crystal	case	functional	remark	ΔS_rxn at 298 K and 1 bar [J/(mol K)]	ZPE correction to ΔH_rxn [kJ/mol]
gas-phase protolysis Sc(Me-amd)Cp2 + HCl → Sc(Me-amd)CpCl + CpH	Me-amd: N,N'-dimethylacetamidinate	ωB97X-D3(BJ)	-	42.6	8.2
gas-phase oxidative addition Mo(CH2CHCH2)Cp(CO) + HCl → MoH(CH2CHCH2)CpCl(CO)	-	ωB97X-D3(BJ)	a species has a lower, rearranged form; the path may end in a higher isomer of the product	-150.6	13.4